Computed values

We ran MACE-MPA-0+D3(BJ) (machine-learned potential) on Zn3Tl3Al2GaO12 in Cm and found that its volume per atom is 12.2 Å^3/atom.